Q: What does r2SCAN give for BaSrGeO4 (P2_12_12_1, no. 19)?
A: The distance to the next valence band is 0.00 eV.